* wurtzite GaN (P63mc), Sc on Ga's site next to a vacancy of Ga, charge -1, spin 1, about Cs symmetry, nucleus: Sc with 4 N at 1.97 to 2.16 Å, part of the defect, 4.56 Å from the atom with the most spin: HSE06 hybrid DFT (remark: not checked against measurements; the sign means little, as η is near 1) scandium-45 quadrupole coupling constant (QCC) 23.5 MHz, nuclear quadrupole coupling asymmetry η 0.94